Within DFT-r2SCAN, the recoil ejection of Br from the surface of initially clean Ru(0001) surface with Br at a coverage of 1.3 × 10¹⁴ cm⁻² (T = 0 K, cell area A = 0.76 nm², outward recoil ⊥ surface, outermost Br bound to 3 substrate Ru atoms) (remark: this method missed its lab check on differences between elements' cohesive energies) is found to have an unrelaxed binding energy of Br (cost of removal as a neutral atom, all atoms fixed) of 3.71 eV.
a freestanding Hf₀.₅Zr₀.₅O₂ membrane with (101) faces and 6 cation layers, derived from the tetragonal P42/nmc polymorph (indexed on a 3.6 × 3.6 × 5.2 Å cell, Hf and Zr in alternate planes, with 2 H2O taken up on each face, doped with 1 Ge for Hf per 45 Å² cell, dopants in the second cation layer at the face with the higher vacuum level before doping) was studied in one-shot HSE06 on r²SCAN+rVV10 orbitals and geometries (remark: not checked against measurements; sensitive to the arrangement of H; the k-mesh can miss a band edge), where its I_P at the higher-vacuum-level face (pre-doping) equals 7.86 eV, its ionisation energy at the face with the lower vacuum level before doping equals 7.61 eV, its EA of the face with the higher vacuum level before doping equals 1.91 eV, its EA of the face with the lower vacuum level before doping equals 1.66 eV and its calculated band gap (counting any surface states) equals 5.95 eV.
Cd on Zr's site in monoclinic ZrO2 in P21/c (net spin 1 μB at charge -1 and 0 μB at charge -2) was studied in DD-r²SCAN (remark: one charge is never the lowest (negative U); the carrier changes its orbital on the way; the host also self-traps holes; such barriers missed their lab check, and real ones can be far lower), where its E_b (Marcus), hole capture, q = -2 equals 0.01 eV.
The etch step (*O)3Si(NH2) + HCl(g) → (*O)2SiCl(NH2) + *OH (HCl breaking the Si-O back bond) on NH₂-terminated α-cristobalite SiO₂(101) at 4.9 NH₂ nm⁻² (A_cell = 1.63 nm²) was studied in r²SCAN+rVV10 (remark: the surface is metastable, as it has a lower form), where its Si-Cl distance at the transition state (a bond that the reaction forms) equals 2.25 Å, its O-H distance at the transition state (a bond that the reaction forms) equals 0.97 Å, its scissile Cl–H bond length in the transition structure equals 2.41 angstrom and its scissile Si–O bond length in the transition structure equals 1.99 angstrom.
A Si atom (in C3H9Si; bonded to 3 C, and to N of the surface) of reacted SiMe3Cl (split into C3H9Si (on N) and Cl (on Si)) on pristine (10-10) facet of β-phase Si₃N₄ (at a coverage of 0.76/nm²) was studied in r²SCAN+rVV10 (remark: other products may be lower), where its Si-C bond length (min) equals 1.86 angstrom, its longest Si–C bond length equals 1.88 angstrom, its bond length between adsorbate Si and surface N equals 1.80 angstrom and its vertical position with respect to the top non-H surface atom prior to adsorption equals 1.8 angstrom.
Within HSEsol, Sc on the Hf site next to an interstitial Li atom in monoclinic HfO₂ in P2₁/c, monoclinic (lowest-energy structure taken separately for each charge) (remark: not checked against measurements) is found to have a V_rel (q = +1, E_F = VBM) of 1.1 Å^3 and a relaxation volume for q = +1, E_F at the CBM of 2.9 Å^3.
Al_In near the a-Al₂O₃/a-In₃GaZn₂O₈ interface (distance to interface 1 = 0.1 Å, in a-Al₂O₃, O coordination number 5) was studied in HISS (remark: one site in one model; involves a charge at which the stack's own anions bond to each other; the same calculation in HSE06 missed its lab check), where its effective correlation energy U_eff at charge state +1 equals -0.61 eV.
Within HSEsol, Cd on Ga's site next to Sn on Ga's site in wurtzite GaN in P63mc (in its lowest form at each charge) (remark: not checked against measurements) is found to have a defect relaxation volume for q = 0 of 14.2 Å^3, a biaxial strain coefficient of the formation energy, (001) plane, tensile strain positive, charge state q = 0 of -289 meV/%, a lowest slope of formation energy vs. tensile strain among defect orientations, uniaxial stress along [100], charge 0 of -99 meV/% and a strain sensitivity of the defect formation energy under [100] uniaxial tensile stress, signed maximum over orientations (q = 0) of -95 meV/%.
Within r²SCAN+rVV10, a lone O adatom on W-terminated WC(0001) with nothing else adsorbed (remark: not checked against measurements) is found to have a ΔE_ads from the free atom (negative = exothermic) of -7.745 eV.
A substitutional Si dopant next to a single vacancy in cubic C in Fd-3m, cubic (charge +1, spin 1/2, about C2h symmetry, nucleus: C with 4 C at 1.53 to 1.54 Å, 4.44 Å from the atom with the most spin, mean of 4 alike) was studied in PBEsol on HSE06 geometries, where its isotropic ¹³C hyperfine coupling constant equals 2.03 MHz, its axial component b of the carbon-13 hyperfine tensor (A∥ = a + 2b) equals 0.79 MHz and its site spin magnetisation (Voronoi-cell integration) equals 0.005 electrons.
Within rev-vdW-DF2, an ordered monolayer of the sulfonic acid C6H6O3S (R-SO3H → RSO3* + ½ H2, R = phenyl) on pristine Ta(110) (surface density 4.35 molecules per nm², 2 in each cell) is found to have an average number of bonds to the surface of 3 per molecule and a mean bond length between adsorbate O and surface Ta of 2.25 angstrom.
An O atom (bonded to 2 In and 1 Ga; 2.97 Å from the defect) at an O vacancy (charge 0; the missing O was bonded to 4 In; nearest metals In at 1.7 Å, In at 2.1 Å, In at 2.1 Å, In at 2.3 Å and Ga at 3.3 Å) in In-Ga-Zn oxide (amorphous, 3:2:1 metal atomic ratio) was studied in LAK on r²SCAN geometries (remark: such values missed their lab check; a learned potential made the glass), where its ¹⁷O QCC (C_Q) equals 4.84 MHz.
An O atom (bonded to 2 In and 1 Ga; 3.60 Å from the defect) at interstitial H (charge -1; as a hydroxyl; nearest metals Ga at 2.7 Å, Ga at 2.7 Å, In at 2.8 Å, In at 2.8 Å and Ga at 3.2 Å) in amorphous In-Ga oxide (In:Ga = 3:1) was studied in DFT-r2SCAN (remark: not checked against measurements; a learned potential made the glass; metals trap two of the electrons, and in HSE06 such forms are almost never as stable as charge +1; includes a lasting rearrangement of the glass; without the cell's charged background, about 0.2 eV higher per unit of positive charge; with the core hole its sign may differ), where its initial-state oxygen 1s core-electron binding energy minus its mean value in the film without defects equals 0.01 eV and its change in the atom's initial-state O 1s binding energy on introducing the defect equals 0.10 eV.
Within r²SCAN+rVV10 with HSE06 band edges, Zr on the Zn site in tetragonal ordered Mg₀.₅Zn₀.₅Se in P-4m2, tetragonal (ordered alloy, under the most favorable growth conditions for the defect, Δμ_Zr = -1.59 eV and Δμ_Zn = -0.04 eV relative to the elemental phases) (remark: not checked against measurements) is found to have a formation energy (charge +2, Fermi level at VBM) of -1.60 eV, a formation energy (charge +1, Fermi level at VBM) of -0.03 eV, a formation energy (charge 0, Fermi level at VBM) of 2.57 eV, a formation energy (charge -1, Fermi level at VBM) of 5.71 eV, a formation energy (charge -2, Fermi level at VBM) of 9.31 eV and an E_form (E_F at midgap) of 1.34 eV.
the gas-phase oxidative addition of H₂O to the iridium complex Ir(hfac)(CO), yielding IrH(hfac)(OH)(CO) (hfac: hexafluoroacetylacetonate) was studied in ωB97X-D3(BJ), where its ΔS‡ (298 K, 1 bar, singlet path, vs. separated reactants) equals -153.5 J/(mol K) and its zero-point vibrational energy contribution to the enthalpy of activation from separated reactants along the singlet path equals -0.3 kJ mol⁻¹.
F on O's site in amorphous InGaZnO4 of low density (4.75 g/cm³) (at an O site originally bonded to Ga at 1.88 Å, Zn at 2.01 Å, In at 2.26 Å, In at 2.45 Å) was studied in DFT-r2SCAN (remark: a learned potential made the glass; not checked against measurements; one site in one model; one of its charges may have a lower form; includes a lasting rearrangement of the glass), where its E_c − ε(+/−) equals -0.40 eV.